Simulation summary

PBEsol run on Ti2MoAu (Ama2) finished: computed band gap = 0.00 eV
PBEsol run on BaCa3H4N4 (I4mm) finished: m_h* (harmonic average over directions) = 0.982 m₀, highest zone-center phonon frequency of the computed cell = 3425 1/cm
SOGGA11 run on Ga2In2N3Sb (Pm) finished: formation energy per atom = 0.23 eV/atom
LDA run on half-Heusler BiMgCu (F-43m), at a pressure of 3 GPa finished: volume = 20.0 Å3/atom
PBEsol run on Mo2SiGe (P2/m) finished: density = 8.261 g/cm3, mean nearest-neighbor separation = 2.530 Å, a = 2.822 Å, lattice constant b = 3.927 Å, c-axis length = 5.379 Å, conventional unit-cell parameter β = 99.39 °
PBEsol run on Nb4Pt (C2/m) finished: volume = 16.8 Å3/atom
GW (G0W0 from PBEsol) run on fluorite-type Al2Pt (Fm-3m), -3.6% strain applied along the [001] axis finished: computed band gap = 0.00 eV [observed: unstrained Al2Pt (Fm-3m): band gap 0 eV (a metal, no gap)]
optB88-vdW run on YHfGe (P4/nmm) finished: DOS near E_F (about ±0.2 eV) = 0.777 states/eV per atom
LDA run on Ru3Fe (C2/m) (remark: not the ground state; doubtful: it includes the strain energy of another functional's geometry) finished: formation energy per atom = 0.19 eV/atom
PBEsol run on SrRbCsSe2O8 (R3m) (remark: doubtful) finished: m_h* (harmonic average over directions) = 6.189 m₀
r2SCAN+rVV10 run on Ba4S3O (C2/m) finished: m_h* (harmonic average over directions) = 0.589 m₀
PBEsol run on GaScN2 (R-3m) finished: volume = 10.3 Å3/atom